DFT results

When dissociative ionization of gas-phase MoCl$_{2}$Br by electron impact to give MoClBr⁺ + Cl + 2e⁻ is calculated with B2GP-PLYP-D3(BJ)//ωB97X-D3(BJ) (remark: not checked against measurements), the minimum energy thermochemically required for the reaction at 0 K is 12.42 eV. We ran DLPNO-CCSD(T)/CBS//B3LYP-D4 plus ωB97M-V/SMD solvation with no outer waters and a literature proton hydration energy on the aqueous equilibrium [TiO2Cl(OH)]²⁻ + Cl⁻ + H⁺ ⇌ [TiOCl2(OH)2]²⁻ (remark: not checked against measurements, and ωB97M-V/SMD's mean absolute error on binding constants is 8.1 log units) and found that its log_10 K (25 °C) is 19.0. We ran rev-vdW-DF2 on the reaction cyclo[C(CHC)CCCHCH]* → cyclo[CCCCHCH]* + CHC* on Al-terminated RuAl(100) (remark: this method missed its lab check) and found that its barrier height from the adsorbed reactant to the transition state is 1.75 eV. We ran binary-encounter-Bethe (BEB) theory on Hartree-Fock orbitals with an ωB97M-V threshold on gaseous CoH2Cl (name: chlorodihydridocobalt) (remark: not checked against measurements; its ionization threshold is unsure; Hartree-Fock's electronic state may differ from DFT's; a ground state's spin is unsure; a species has a lower, rearranged form) and found that its Maxwellian EII rate coefficient at kT_e = 2 eV is 3.3e-16 m³/s, its Maxwellian EII rate coefficient at kT_e = 3 eV is 2.4e-15 m³/s, its Maxwellian EII rate coefficient at kT_e = 5 eV is 1.4e-14 m³/s and its Maxwellian EII rate coefficient at kT_e = 10 eV is 6.3e-14 m³/s. We ran r²SCAN on an O atom (bonded to 3 In and 1 Zn; to 3 In without the defect; 2.77 Å from the defect) at interstitial H (charge -1; as H on metal; nearest metals Zn at 1.8 Å, In at 1.9 Å, Zn at 2.4 Å, In at 3.3 Å and Zn at 3.4 Å) in amorphous In-Ga-Zn oxide (In:Ga:Zn = 2:1:2) (remark: not checked against measurements; a learned potential made the glass; usually not the lowest form at this charge; without the cell's charged background, about 0.2 eV higher per unit of positive charge; with the core hole its sign may differ) and found that its O 1s binding energy shift in the initial-state approximation, relative to the O mean in the pristine film is -0.02 eV and its O 1s binding energy shift in the initial-state approximation, relative to the same atom without the defect is 0.37 eV. When the reaction MoO2Br2 → MoO2Br* + Br* at a full inhibitor layer of acetylacetone (enol) (bound by Hacac + OH* → C5H7O2* + H2O; 3.6 per nm²), less one molecule per cell, on amorphous Al$_{2}$O$_{3}$ film surface with an areal OH density of 7.2/nm² (surface cell area 1.11 nm², p = 10 Pa) is calculated with transition-state theory on rev-vdW-DF2//r2SCAN+rVV10 (remark: not checked against measurements; a product has no bond to the surface, and might desorb; from a constrained structure, not a true saddle; one patch of a glass that a learned potential made; the product can fall back, so it assumes a further step that takes 1 s; the slab has a lower form; with estimated vibrations), the log10(r$_{net}$ / s⁻¹) per site at 250 °C, competing reactions neglected is -4.3, the log10(r$_{net}$ / s⁻¹) per site at 400 °C, competing reactions neglected is -6.3 and the log10(r$_{net}$ / s⁻¹) per site at 550 °C, competing reactions neglected is -7.7. We ran r2SCAN+rVV10 on rescaled r2SCAN geometries on O trapped at a vacancy of Mo in Mo3Al (Pm-3n) (O next to 1 Al and 3 Mo) (remark: not checked against measurements) and found that its E$_{b}$ of interstitial O to the vacancy (no ZPE, E$_{b}$ > 0 for attraction) is 2.25 eV and its trapping energy of interstitial oxygen at the vacancy (positive if trapping is favourable, including r2SCAN zero-point energy) is 2.29 eV. We ran r²SCAN on a Ga atom (bonded to 4 O; 2.21 Å from the defect) at interstitial H (charge +1; as a hydroxyl; nearest metals Ga at 2.2 Å, Zn at 2.3 Å, Zn at 2.4 Å, In at 3.1 Å and Ga at 3.1 Å) in low-density a-InGaZnO$_{4}$ (ρ = 4.75 g/cm³) (remark: such values missed their lab check; a learned potential made the glass; includes a lasting rearrangement of the glass) and found that its ⁷¹Ga C_Q is 20.0 MHz and its quadrupole asymmetry parameter η is 0.43. When an isolated pair of neutral Y and Re atoms (lowest electronic state found, classical scattering by the repulsive part of the potential, by centre-of-mass energy) is calculated with scalar-relativistic ωB97M-V (remark: not checked against measurements), the σ$_{MT}$(E = 100 eV) is 4.81 Å², the σ$_{MT}$(E = 300 eV) is 3.22 Å², the σ$_{MT}$(E = 1000 eV) is 1.88 Å² and the σ$_{MT}$(E = 3000 eV) is 1.04 Å². When AlCl2 adsorbed on Al/Sc-terminated Al3Sc(111) is calculated with optB88-vdW//rev-vdW-DF2 (remark: the same calculation in rev-vdW-DF2 missed its lab check), the formation energy, ΔE$_{form}$, using solid Al, HCl gas and H$_{2}$ gas as references is -3.52 eV. When neutral aqueous hydrolysis of ScF$_{2}$(H$_{2}$O)–OSc(OH)$_{2}$(H$_{2}$O) (a cluster mimicking Sc$_{2}$O$_{3}$) at the Sc–O bond (3 extra explicit H2O, pure water, hydrolysis reaction) is calculated with ωB97M-V/C-PCM//B3LYP-D4 (remark: this method missed its lab check; includes the metal's uptake of water; the metal may hold too few waters; forms with a further bridge, which can be much lower, were left out), the Gibbs free energy of the reactant complex relative to the separated reactants at 25 °C is -105.5 kJ mol⁻¹, the activation free energy ΔG‡ for breaking the Sc-O bond at 25 °C (referenced to infinitely separated reactants) is -45.6 kJ mol⁻¹ and the ΔG$_{PC}$ relative to isolated reactants (T = 25 °C) is -69.5 kJ mol⁻¹. When one He atom on free-standing monolayer 1H-WS2 with two S vacancies, one in each face and as close as they can be is calculated with transition-state theory on HSE06-D3(BJ) on r2SCAN+rVV10 geometries (remark: not checked against measurements; bonds of the sheet break open; rough, by a factor of ten or more; no tunnelling), the log10 of the number of permeation-barrier crossings per pore per second from feed gas at 1 bar and 25 °C is -74.5 and the log10 of the number of permeation-barrier crossings per pore per second from feed gas at 1 bar and 400 °C is -29.3. We ran r2SCAN molecular dynamics on the recoil ejection of SiF from the surface of initially bare Si(100), with buckled dimers (p(2×2)), then modified (added F: 6.8 per nm²) (kick along the outward normal to the group SiF as a whole, which has 3 Si-Si bonds to the surface and whose Si lies 1.51 Å below the highest atom, 1.18 nm² cell at 0 K, one trajectory after a recoil of 8.498 eV) and found that its Δr$_{max}$ of the slab atoms as the ejected SiF comes clear is 1.30 angstrom. When ZnMe2 adsorbed on amorphous HfO2 with 6.7 OH per nm² (coverage 0.84 per nm², intact) is calculated with ωB97M-V//r2SCAN+rVV10 (remark: not checked against measurements; one small patch, and a learned potential made the glass), the adsorption energy E$_{ads}$ (negative = exothermic) is -0.81 eV. We ran r2SCAN+rVV10 on a vacuum-separated ZrO$_{2}$ (101) slab containing 6 cation planes and constructed from the non-centrosymmetric orthorhombic structure (space group Pca2_1) (spontaneous polarization along c, positive termination gains 1 F⁻ and negative termination has 1 O swapped for F, both per 37 Å²) (remark: not checked against measurements; the k-mesh can miss a band edge) and found that its electron affinity χ of the positively poled surface, referenced to the bulk conduction band minimum is 2.56 eV and its EA (bulk band edge, negative polar face) is 3.33 eV. We ran transition-state theory on HSE06-D3(BJ)//r2SCAN+rVV10 on the reaction [C6H6N]* + Ru(EtCp)2 → EtCp* + [C6H6N]Ru(EtCp) (Ru(EtCp)2 = bis(ethylcyclopentadienyl)ruthenium) at a full inhibitor layer of aniline (bound by aniline + OH* → C6H6N* + H2O; 3.6 per nm²), less one molecule per cell, on wurtzite CoO(0001) with 5.7 bridging OH per nm² (a model of cobalt's native oxide) (1.40 nm² cell, gas at 10 Pa) (remark: not checked against measurements; from a constrained structure, not a true saddle; with estimated vibrations) and found that its log10(r$_{net}$ / s⁻¹) per site at 150 °C, competing reactions neglected is -35.8, its log10(r$_{net}$ / s⁻¹) per site at 250 °C, competing reactions neglected is -28.4 and its log10(r$_{net}$ / s⁻¹) per site at 350 °C, competing reactions neglected is -23.3.